optB88-vdW//rev-vdW-DF2 run on AlH(CH3)2Cl(a) → AlH(CH3)2(a) + Cl(a) on Al3Sc(111)-Al/Sc (remark: this method puts whole depositions too far uphill) finished: surface reaction energy ΔE, each adsorbate in its own cell = -0.01 eV
LC-ωPBE-D3(BJ)/SMD//B3LYP-D4 run on the aqueous cleavage of the Si-Ge bond of Si(GeH3)2F-GeH3 (a cluster model of SiGe) by water, 3 further explicit waters, in pure water, associative path (remark: this method missed its lab check; the change with temperature is unreliable; ωB97M-V's barriers for Ge and SiGe are far above those from measured etch rates) finished: log10(k_Eyring/s⁻¹) per bond at 80 °C in pure water = -3.0, log10(k_Eyring/s⁻¹) per bond at 160 °C in pure water = -1.6
r2SCAN ΔSCF on HSE06 geometries run on Si3N4 on the polar faces of Al0.25Ga0.75N, N atom (bonded to 2 Si at 1.73 to 1.78 Å and 1 Ga at 2.01 Å; 2.7 Å from the defect's centre; 1.4 Å into the amorphous Si3N4 from the interface at the metal face (0001) of Al0.25Ga0.75N) at interstitial H (charge -1; 0.9 Å into the amorphous Si3N4 from the interface at the metal face (0001) of Al0.25Ga0.75N) in a stack (remark: atoms' shifts narrowly missed their lab check; one small model of the interface; a bond of the stack has broken) finished: change in the same atom's N 1s binding energy on introducing the defect = -1.84 eV
r2SCAN+rVV10 run on α-PbO2-type TiO2 with 1 Al for Ti and 1 P for Ti in 8 formula units, lowest arrangement found, stress-free (remark: this method missed its lab check; these methods wrongly put other TiO2 phases below rutile; the α-PbO2-type cell's phonons weren't tested) finished: total-energy difference (this phase minus rutile) = -16.5 meV per formula unit
r2SCAN+rVV10 run on Si30C10O55H30 model of organosilicate glass (SiCOH) with a methyl-to-silicon ratio of 1:3, reaction Si-CH3 + H2 → Si-H + CH4 of one molecule with one Si-CH3 bond, at one 1.84 Å bond picked as typical, with the attacked Si bonded to 3 O and 1 C, and the leaving C to 3 H and 1 Si at angles of 111°, 111° and 111° to the bond (remark: barely checked against measurements; the glass is a bond-switching model; other bonds change too; probably about 0.2 eV too low, to judge by coupled cluster on molecules) finished: energy of the activated complex relative to the free gas and the bare glass = 2.91 eV, activation energy relative to the molecule's lowest-energy state next to the bond = 2.97 eV
B2GP-PLYP-D3(BJ)//ωB97X-D3(BJ) run on Cl⁻ formation from gaseous HfCl(NH2)3 by electron-induced ion-pair dissociation, leaving Hf(NH2)3⁺ (remark: not checked against measurements) finished: thermodynamic threshold (T = 0 K) = 7.81 eV
hybrid DFT (HSE06) run on alpha-quartz SiO2 (P3221), interstitial Pt, net spin 0 μB at charge +2 and 1 μB at charge +1 (remark: such energies were too low in their lab check) finished: vertical optical emission energy, conduction band to defect, charge +2 before capture = 4.05 eV, vertical optical ionization energy, electron to the conduction band, initial charge state +1 = 7.29 eV, E_em^vert (h⁺ capture, initial q = +1) = 0.53 eV, vertical valence-band-to-defect transition energy, initial charge +2 = 3.78 eV
DFT (r2SCAN) run on t-ZrO2:Sb (P42/nmc) with 12.5% Sb on the cation sublattice and 3.12% charge-compensating V_O on the O sublattice, stress-free, one quasi-random Zr28Sb4O62 cell (remark: the same calculation in r2SCAN+rVV10 missed its lab check; the tetragonal cell is distorted, and is tetragonal only on average) finished: average clamped static dielectric constant = 37.0, minimum principal value of the static relative permittivity tensor at fixed strain = 24.3, intermediate principal static dielectric constant (strain-clamped) = 41.2, largest principal low-frequency dielectric constant, clamped (fixed strain) = 45.5
DFT (r2SCAN) run on Ni substituting for W at the Σ9 (114)[1-10] symmetric tilt grain boundary in bcc W, one Ni atom per 0.21 nm² of boundary, pulled along its normal at 0 K with the lateral lattice held, 34-site bicrystal 4.5 Å across at its narrowest with boundaries 13 Å apart finished: mean lateral stress (at the highest normal stress, tension positive) = 17.9 GPa, shear stress on the boundary plane (at the highest normal stress) = 0.0 GPa
r2SCAN+rVV10//rev-vdW-DF2 run on surface reaction CH3CH2OH_ads → CH3CH2O_ads + H_ads on single-crystal Rh(111) (remark: not checked against measurements; the slab's lower magnetic state isn't used) finished: surface reaction energy ΔE, each adsorbate in its own cell = -0.34 eV
hybrid DFT (HSE06) run on monoclinic HfO2 (P21/c), interstitial Co, in the lowest form on its migration path (remark: a rival form or path lies close; not checked against measurements) finished: defect relaxation volume for q = 0 = 5.8 Å³
r2SCAN+rVV10 run on cation-codoped polar orthorhombic HfO2 containing Al (3.12% of cation sites) and Ta (3.12% of cation sites), stress-free, one quasi-random Hf30AlTaO64 cell, uniform polarization reversal with oxygen crossing the cation planes, through Pbcm finished: transition-state volume per cation = 32.05 Å³, calculated electronic band gap (at the transition state) = 4.3 eV
LAK on r2SCAN geometries run on amorphous In-Ga-Zn oxide (In:Ga:Zn = 2:1:1), Zn atom (neighbours O at 1.93, 1.93, 1.94 and 2.05 Å; H at 1.69 Å; nearest metal Zn at 2.74 Å; 1.69 Å from the defect) at interstitial H (charge 0; as H on metal; nearest metals Zn at 1.7 Å, In at 2.1 Å, Zn at 2.6 Å, In at 2.8 Å and In at 3.0 Å) (remark: a learned potential made the glass; the structure isn't a minimum in HSE06; this form is never the stable one in HSE06) finished: spin-up minus spin-down s-electron count in the atomic PAW sphere = -0.010 electrons, p-orbital spin population in the atom's PAW sphere = -0.008 electrons, d-orbital spin population in the atom's PAW sphere = 0.112 electrons
DFT (r2SCAN) run on amorphous InGaZnO4 generated with a cooling rate of 270 K/ps, In atom (with a share of the trapped electrons; neighbours O at 2.09, 2.22, 2.27, 2.39 and 2.43 Å; nearest metal In at 2.84 Å; 3.17 Å from the defect) at interstitial H (charge -1; as a hydroxyl; nearest metals Ga at 2.3 Å, Ga at 2.3 Å, Zn at 2.4 Å, Zn at 2.5 Å and In at 3.2 Å) (remark: not checked against measurements; a learned potential made the glass; metals trap two of the electrons, and in HSE06 such forms are almost never as stable as charge +1; includes a lasting rearrangement of the glass; without the cell's charged background, about 0.2 eV higher per unit of positive charge; with the core hole its sign may differ) finished: In 1s XPS binding energy shift (initial-state approximation) referenced to the mean of all In sites in the defect-free film = 0.25 eV, initial-state In 1s core-level binding energy shift relative to the same atom in the defect-free structure = -0.05 eV
DFT (r2SCAN) run on WSi2 (tungsten disilicide) (I4/mmm, no. 139), C11b structure, in biaxial tension in (001), equal strains in the plane, free along its normal (remark: past the first instability in r2SCAN) finished: ε_zz at ε_xx = ε_yy = 14% = -3.1 %, ε_zz at ε_xx = ε_yy = 16% = -3.8 %, ε_zz at ε_xx = ε_yy = 18% = -4.6 %
HSE06+D3(BJ) run on an O dangling bond (backed by two Hf) with added H near the interface of amorphous HfO2 on monolayer WSe2, 1.2 Å into the amorphous HfO2 from interface 2 (remark: one site in one model; a lower structure may be missing; not checked against measurements) finished: binding energy (positive if bound) relative to interstitial H 5.3 Å into the amorphous HfO2 (Fermi level at the VBM of monolayer WSe2) = 1.56 eV, binding energy (positive if bound) relative to interstitial H 5.3 Å into the amorphous HfO2 (Fermi level at mid-gap of monolayer WSe2) = 1.56 eV, binding energy (positive if bound) relative to interstitial H 5.3 Å into the amorphous HfO2 (Fermi level at the CBM of monolayer WSe2) = 1.13 eV
r2SCAN+rVV10 on rescaled r2SCAN geometries run on Al3Ru2 (I4/mmm, no. 139), Cl bound to the Ru vacancy, Cl next to 4 Ru and 5 Al, one Al atom moved from its own site to a site of Ru, including the vacancy's formation, Cl taken from HCl with release of H2, removed Ru referred to the pure element (remark: not checked against measurements) finished: E_sol (no ZPE) = 4.63 eV, ΔE_sol (with r2SCAN ZPE correction) = 4.64 eV
r2SCAN+rVV10 run on otherwise H-covered Si(111), reaction SiH4(g) → SiH3* + H* (dissociative adsorption) at two neighbouring top atoms (bare Si and bare Si), 1.15 nm² cell (remark: not checked against measurements) finished: pre-reaction adsorption energy, negative when bound = -0.20 eV, energy of the product relative to the separated reactants = -2.50 eV
r2SCAN-D4/SMD//B3LYP-D4 with 12 explicit outer waters run on reaction [Cu(H2O)4]⁺ + C4H5NO4²⁻ ⇌ [Cu(C4H5NO4)(H2O)]⁻ + 3 H2O in aqueous solution, ligand, in any protonation state: iminodiacetate (remark: the same calculation in ωB97M-V/SMD missed its lab check; the method's mean absolute error on like measurements is 1.9 log units; a structure keeps a stray imaginary mode) finished: lg K for complex formation at 25 °C = 8.2
DFT (LDA) run on zb-Zn0.67Mg0.33O:Sn with Sn on 2.08% of cation sites and compensating cation vacancies on 2.08%, stress-free, one quasi-random Zn30Mg16SnO48 cell (remark: not checked against measurements) finished: energy relative to the wurtzite-type (B4) structure = 37.0 meV per formula unit
CCSD(T)//ωB97X-D3(BJ) run on the gas-phase dissociative ionization e⁻ + AlHMe → AlMe⁺ + H + 2 e⁻ (remark: not checked against measurements) finished: thermodynamic threshold (T = 0 K) = 9.78 eV
transition-state theory on optB88-vdW//r2SCAN+rVV10 run on bare Ru(0001), reaction Hf(OtBu)4 → C16H35HfO4* + H* (by C-H scission; Hf(OtBu)4 = tetrakis(tert-butoxo)hafnium) at a full inhibitor layer of ethanol (bound by EtOH → C2H5O* + ½ H2; 5.7 per nm²), 1.57 nm² cell, gas at 10 Pa (remark: not checked against measurements; the inhibitors move aside, over an unknown barrier; with estimated vibrations) finished: Arrhenius activation energy of the surface reaction starting from the adsorbed state at 250 °C = 1.84 eV, log10 of the surface reaction rate constant relative to the adsorbed state, k in s⁻¹, T = 250 °C = -6.3, decadic logarithm of the reverse reaction rate constant, k in s⁻¹, at 250 °C = 10.3, log10 of the reaction probability at 250 °C = -17.2
transition-state theory on ωB97M(2)//PBE0-D3(BJ) run on the gas-phase reaction RuCpEt(CO)2 + HF → RuEtF(CO)2 + CpH (remark: not checked against measurements; the saddle lies below the separated products; the barrier from the reactants' complex may be much higher) finished: base-10 logarithm of the per-molecule reaction rate in s⁻¹ at 200 °C and p(co-reactant) = 100 Pa = -11.0, base-10 logarithm of the per-molecule reaction rate in s⁻¹ at 300 °C and p(co-reactant) = 100 Pa = -8.6, base-10 logarithm of the per-molecule reaction rate in s⁻¹ at 400 °C and p(co-reactant) = 100 Pa = -7.0
ωB97M(2)//PBE0-D3(BJ) run on gaseous Fe(thd)2, thd: 2,2,6,6-tetramethyl-3,5-heptanedionato finished: relative energy of the triplet spin state with respect to the quintet = 31.0 kJ mol⁻¹
HSE06 ΔSCF on r2SCAN+rVV10 geometries run on hydroxylated α-Al2O3(0001) slab carrying 15.3 bridging OH groups per square nanometer of surface, F atom (in F3Sn; bonded to Sn; accepting an H bond from O; one of 3 alike) of reacted SnF4 (split into F3HOSn (with OH from the slab, on O) and F (on Al)), coverage 0.73 per nm² (remark: its lab check passed, but had no case like this; other products may be lower) finished: E_B(F 1s) (adsorbate-free surface E_vac = 0, calibrated to one experimental line) = 689.31 eV
ωB97M-V/SMD//B3LYP-D4 with no outer waters run on In(H2PO2)(H2O)5²⁺ (aq), octahedral, singlet, ligand bound by 1 O; ligand, in any protonation state: hypophosphite finished: In partial atomic charge (IAO) = 1.70 e, H2PO2 ligand group charge from intrinsic atomic orbital analysis = -0.57 e, IAO group charge averaged over the water ligands = 0.17 e, IAO partial charge of the most positively charged hydrogen atom = 0.448 e
r2SCAN-D4//ωB97X-D3(BJ) run on gas-phase dissociative electron attachment e⁻ + P(OEt) → P⁻ + OEt (remark: not checked against measurements; a structure keeps a stray imaginary mode) finished: thermodynamic threshold (T = 0 K) = 2.42 eV
optB88-vdW//rev-vdW-DF2 run on the reaction SiF* + H* → HF* + Si* on Ru/Si-terminated CsCl-type RuSi(110) (remark: the same calculation in rev-vdW-DF2 missed its lab check) finished: E_a relative to separately adsorbed reactants = 2.04 eV
PBEsol on rescaled r2SCAN geometries run on AlSc (Pm-3m, no. 221), F in an interstitial position, under 1 bar each of HF and H2, if no compound forms (remark: not checked against measurements; beyond the dilute limit, so only a formal value) finished: log₁₀ solubility of F (F/host atomic ratio) at 100 °C = -1.4
CCSD(T)//ωB97X-D3(BJ) run on gaseous ZrCl(NH2), name: amidochlorozirconium (remark: not checked against measurements) finished: VDE of the anion = 1.16 eV
DD-r2SCAN run on HfZrO4 (HZO) (Pc, no. 7), F replacing O paired with N replacing O, an ordered alloy, in its lowest form at each charge (remark: not checked against measurements) finished: lowest eigenvalue of the elastic dipole tensor in charge state 0 (positive for lattice expansion) = -1.7 eV, second-largest principal component of the elastic dipole tensor for charge state 0 (positive if the defect expands the lattice) = 4.9 eV, maximum eigenvalue of the elastic dipole tensor P_ij for q = 0 (positive = expansive) = 6.5 eV
PBEsol ΔSCF on r2SCAN+rVV10 geometries run on bare (100) face of MgO, surface Mg atom (bonded to 5 O, and to Br of the adsorbate; 0.1 Å above the adsorbate-free surface's top heavy atom) beside reacted HBr (split into Br (on Mg) and H (on O)), coverage 0.71 per nm² (remark: its lab check passed, but had no case like this; its calibration, in a metal, may not carry over; other products may be lower) finished: E_B(Mg 2p3/2) (adsorbate-free surface E_vac = 0, calibrated to one experimental line) = 53.69 eV